Calculated properties

Cl occupying the oxygen site in a-InGaZnO4 (fourfold O site in the pristine host, with Ga at 1.83 Å and In at 2.11, 2.18 and 2.27 Å) was studied in HSE06 (relaxed in HSE06) (remark: a learned potential made the glass; not checked against measurements; one site in one model; the ion has left its site, so it's more like an interstitial near a neutral vacancy; includes a lasting rearrangement of the glass; a lower form of another sort isn't counted), where its transition level below conduction band (+1/-1) equals 0.29 eV.